With r2SCAN, we obtain for tetragonal KBaLaVO5 (P4/n) a magnetic moment per atom of 0.00 μB/atom.

With r2SCAN, we obtain for tetragonal Cs2NiSb2 (I4/mmm) a volumetric mass density of 4.19 g/cc, an energy relative to the most stable decomposition products of 140 meV per atom and a cohesive energy Ec of 2.57 eV/atom.

Calculations on hexagonal Sr2Mn2NiAs3 (P6_3/mmc) with r2SCAN yield a formation enthalpy of -0.90 eV/atom.

Calculations on orthorhombic MgAg2Sn (Pmma) with PBE yield a volumetric mass density of 7.42 g/cc, an energy relative to the most stable decomposition products of 23 meV per atom, a cohesive energy Ec of 2.55 eV/atom and a N(EF) of 0.26 per eV per atom.

With the RPA on the volume (on PBEsol's orbitals), we obtain for triclinic Zn3VSiN5 (P1) a volume in the random-phase approximation of 11.20 Å³/atom.

Calculations on orthorhombic bismuth trioxide (Bi2O3) (Pnma) with r²SCAN+rVV10 yield a rigidity modulus of 26 GPa and a Young's modulus of 61 GPa. When Bi2O3 (β (tetragonal)) is measured, the Young's modulus is 90 GPa (490 nm film on fused quartz, (021) oriented, nanoindentation).

Calculations on tetragonal CePt2Sn2 (P4/nmm) with PBE yield a magnetic moment per atom of 0.00 μB/atom.

Calculations on orthorhombic W2OsB2 (Cmmm) (spin polarization neglected) with r2SCAN yield a rigidity modulus of 146 GPa and a Young's modulus of 385 GPa.